Formula; Space group; experiment; Theory; Effective mass of electrons [m0]
NaLiPdS2; Imm2; -; r2SCAN; 0.54
GaTeI; P3m1; -; r2SCAN+rVV10; 0.18
NaSr2SbO; P4/mmm; -; r2SCAN; 0.22
Y2MoO6; I41/acd; -; r2SCAN; 4.27
NaSi2N3; Imm2; -; r2SCAN; 0.62
Na4CuAgAs2; Pmma; -; r2SCAN+rVV10; 0.31
SeS2; P-3m1; -; r2SCAN+D4; 0.17
CdSiN2; I-42d; -; r2SCAN; 0.33
LaInO3; R3c; -; r2SCAN; 0.48
trirutile Cr2TeO6; -; -; r2SCAN+U; 1.20
RbTlBi2S4; C2; -; r2SCAN; 0.47
scheelite-type PbMoO4; -; -; r2SCAN; 1.17
CaMg2N2; P-3m1; -; r2SCAN; 0.26
CuCrS2; R3m; -; r2SCAN; 2.42
Ag4I3Cl; Pm-3m; -; r2SCAN+rVV10; 0.31
Tl5S2I; I4/mcm; -; r2SCAN+rVV10; 0.26
gamma′-GaSe; -; GaSe (phase not stated): electron mass = 0.17 m_e (in the basal plane, direct-gap conduction band minimum); r2SCAN+D4; 0.16
RbAuTe; Pmma; -; r2SCAN+rVV10; 0.41
chalcopyrite ZnSiAs2; I-42d; -; r2SCAN+rVV10; 0.35
In2O2(CO3); Pnma; -; r2SCAN; 0.37
Mn2SeS; R-3m; -; r2SCAN+rVV10; 1.45
RbLiO; P63/mmc; -; r2SCAN; 0.40
Th3N4; R-3m; -; r2SCAN; 0.96
Cs2SbI5; P4/mmm; -; r2SCAN; 0.12
NaCaIBr2; Cmcm; -; r2SCAN+rVV10; 0.86
KYS2; R-3m; -; PBE; 0.62
MgIn2Se4; R-3m; -; r2SCAN; 0.16
PdTeBr2; P-1; -; r2SCAN+rVV10; 0.61
LuBiS2I2; Pmmn; -; r2SCAN+D4; 0.31
NaNbN2; P63/mmc; -; r2SCAN+rVV10; 0.68
Hf5Se2S13; P21/m; -; r2SCAN; 0.37
SiI2; P-3m1; -; r2SCAN+rVV10; 0.35